DFT results

Ca₃Ag₂Zn in P2/m
functional: HSE12
DOS within ~0.4 eV of EF: 0.586 states/eV per atom